| Formula | System | Functional | Remark | Nuclear quadrupole interaction constant C_Q(¹¹⁵In) [MHz] | Quadrupolar asymmetry |
|---|---|---|---|---|---|
| amorphous InGaZnO<sub>4</sub> with a low mass density of 4.75 g cm⁻³ | In atom (bonded to 4 O and 1 H; to 5 O without the defect; 2.29 Å from the defect) at an O vacancy holding one H (charge +1; as H on metal; the missing O was bonded to 3 In; nearest metals In at 2.0 Å, In at 2.2 Å, In at 2.3 Å, Ga at 3.2 Å and Zn at 3.6 Å) | r2SCAN | such values missed their lab check, which had only other elements; a learned potential made the glass | -392 | 0.76 |